Within DFT-r2SCAN, Li6Zn3N4 [P-3m1] is found to have an incompressibility of 97 GPa.
The (331) surface plane of Mg3ZnTe4 [P-43m] was studied in r2SCAN+rVV10, where its γ_surf equals 0.55 J m-2.
Within DFT-r2SCAN, MgZnBe2Se4 [Pc] is found to have a calculated band gap of 3.25 eV.
Zn3Zr2TiN6 [P31m] was studied in DFT-HSE06, where its magnetic moment per atom equals 0.00 μB/atom.
CsAsS2 [C2/m] was studied in DFT-HSE06, where its calculated band gap equals 2.39 eV.
Within DFT-r2SCAN, the (100) surface plane of Ca2Al6O11 [Pnnm] is found to have a γ_surf of 1.53 J m-2.
Within r2SCAN+U, Ba7CoV6O21Cl4 [Cmcm] is found to have a D_calc of 4.56 g cm⁻³ and a formation energy ΔE_cp relative to the most competing phases of -9 meV per atom.
A H_{i} center in hexagonal PuGa3 was studied in DFT-r2SCAN, where its E_b of one added H atom equals 0.00 eV, its volume change on inserting one H atom equals 2.6 Å³ and its net cell magnetic moment change ΔM for one added H atom equals 0.18 μ_B.
Within DFT-HSE06, AcP [P63/mmc] is found to have a calculated E_g^dir of 0.77 eV, a D_calc of 6.87 g cm⁻³ and a formation energy ΔE_cp relative to the most competing phases of 32 meV per atom.
Within DFT-r2SCAN, SrTaN2 [P4/nmm] is found to have a formation energy from the elements of -1.18 eV per atom.
Within G0W0 from r2SCAN (with r2SCAN's spin-orbit coupling added), InAlO3 [R32] is found to have a smallest direct bandgap in single-shot GW (G₀W₀) with spin–orbit effects of 5.29 eV and a smallest vertical gap minus band gap by single-shot GW including spin-orbit effects of 0.31 eV.
Within DFT-r2SCAN, Re3MnIr4 [Pmma] is found to have a G-modulus of 198 GPa and an elastic modulus of 496 GPa.
CaYCu4Be3Al3 [C2] was studied in DFT-r2SCAN, where its formation energy from the elements equals -0.28 eV per atom.
Within DFT-r2SCAN, VAl [P4/mmm] is found to have a D_calc of 4.39 g cm⁻³, a formation energy ΔE_cp relative to the most competing phases of 8 meV per atom, a cohesion energy of 4.43 eV per atom and a density of states at the Fermi level of 0.52 per eV per atom.
The (201) surface plane of t-ZrO2 was studied in DFT-r2SCAN, where its γ_surf equals 1.34 J m-2. When ZrO2 (tetragonal, P42/nmc) is measured, the mean surface energy is 0.9 J/m² (nanostructure, surface enthalpy, nanocrystalline samples, area from XRD crystallite size, oxide melt solution calorimetry).
t-BaSnF4 was studied in DFT-r2SCAN, where its calculated E_g^dir equals 4.06 eV.
Within G0W0 with spin-orbit coupling, Lu14Si14O47 [Cm] is found to have a calculated band gap of 4.48 eV.
Within DFT-r2SCAN, the (110) surface plane of GeO2 [Pbcn] is found to have a γ_surf of 1.27 J m-2.
The (112) surface plane of CrVO4-type AlPO4 was studied in DFT-r2SCAN, where its valence band maximum below the vacuum level equals 8.13 eV.
Within r2SCAN+D4, the (11-20) surface plane of BiCu2SbS4 [P3m1] is found to have a γ_surf of 0.42 J m-2.
Within DFT-r2SCAN, Ca6Nb10C15 [Im-3m] is found to have a mean atomic volume of 12.7 Å3/atom.
Within HSEsol, AgIn3As2Se2 [P-4m2] is found to have a calculated band gap of 0.44 eV.
Within DFT-r2SCAN, Na14Cd3Sb4O20 [P-1] is found to have a mean atomic volume of 12.3 Å3/atom.
Zn2Ga4Se5S3 [Cm] was studied in DFT-r2SCAN, where its G-modulus equals 29 GPa and its elastic modulus equals 73 GPa.